{"compound": "tetragonal Ca3SiO5 (tricalcium silicate)", "space_group": "P4/ncc", "method": "HSE06", "calculated least direct gap [eV]": 5.71}
{"compound": "monoclinic AlLi5Te4", "space_group": "P21/m", "method": "r2SCAN", "density [g/cm³]": 3.80, "energy above competing phases [meV/atom]": 22, "cohesive energy [eV/atom]": 3.09}